DFT results

formula & symmetry & system & method & remark & result & experiment \\
\hline
trigonal Al1 Mn8 Ti3 & P3m1 & vanadium on the titanium site (next to 3 Al, 12 Mn and 1 Ti), on 1 of 9 sublattice sites & LDA & doubtful: it includes the strain energy of another functional's geometry & substitution energy 0.60 eV & - \\
tetragonal Cu3 Pt2 & P4$_{2}$/m & (110) surface plane, 8.2 Å thick & PBEsol & - & specific surface energy 2.20 J/m^2 & - \\
MgHgZn4Te6 & Cm & neutral Cu interstitial, 36-atom cell, from the pure elements & r²SCAN+SOC & doubtful: it includes the strain energy of another functional's geometry & E$_{form}$ 1.87 eV & - \\
CsSnSb & P63mc & (11-20) surface, 4.5 Å film & HSE06 & - & valence band maximum below the vacuum level 3.16 eV & - \\
rhombohedral Cd3 Mg1 Se1 Te3 & R3m & - & HSE06 & - & enthalpy of formation -0.74 eV/atom & - \\
TaW4Mo3 & Pmmm & - & r²SCAN & - & cell length a 3.175 Å; lattice parameter b 4.493 Å; c-axis length 8.980 Å & - \\
tetragonal Ga1 Mo1 O4 & I4$_{1}$md & H$_{\mathrm{i}}^{×}$ defect, calculated in a cell of 36 atoms & r²SCAN & - & greatest distance moved by any host atom 0.229 Å & - \\
tetragonal Al3 Rh1 & P4$_{2}$/mnm & Ge$_{\mathrm{Al}}$ defect (2-fold site), on 1 of 24 sublattice sites & PET-OMat-S (machine-learned potential) & - & substitution energy 0.81 eV & - \\
tetragonal Cu4 Si4 Y1 Zr1 & P4/mmm & Fe$_{\mathrm{Cu}}$ defect, 25% Fe doping & PBEsol & - & density of states within about 0.4 eV of the Fermi energy 0.421 states/eV per atom; spin polarization near E$_{F}$ -4.80 %; total magnetization of the cell 1.07 Bohr magnetons; largest atomic spin magnetic moment 1.032 Bohr magnetons & - \\
zinc-blende CdSe & - & (110) surface plane, 4.3 Å thick & r²SCAN & - & conduction band minimum below the vacuum level 3.72 eV & CdSe (P63mc): electron affinity = 4.95 eV (approximate value) \\
D022 TaAl$_{3}$ & - & Au$_{\mathrm{Al}}$ defect (site 1 of 2), on 1 of 27 sublattice sites & HSEsol & - & density of states within about 0.4 eV of the Fermi energy 0.192 states/eV per atom & - \\
triclinic Mg1 Pb3 Se1 Te3 & P1 & - & PBEsol & - & theoretical density 7.623 g/cm3; average distance from each atom to its closest neighbor 2.993 Å; mean separation ⟨d⟩ between tellurium and its 6 closest neighbors 3.155 Å & - \\
PdAg4Zn5 & P4/mmm & - & r²SCAN & - & cell volume per atom 15.2 Å3/atom & - \\
triclinic Nb1 O8 Ta1 Y2 & P1 & N$_{\mathrm{O}}$ defect (site 3 of 8), on 1 of 24 sublattice sites & DD-PBE0 & doubtful & computed largest spacing between adjacent energy levels near the Fermi level 3.238 eV & - \\
Cd1 F6 Hf1 & - & (001) slab, approx. thickness 8 Å, Cl instead of the outermost F & HSE06 & - & computed smallest valence-to-conduction band gap at the same k-point 5.354 eV & - \\
tetragonal Pt3 Rh2 & I4/mmm & (110) surface plane, 3.9 Å thick & PET-MAD-S 1.6 (machine-learned potential) & - & specific surface energy 2.37 J/m^2 & - \\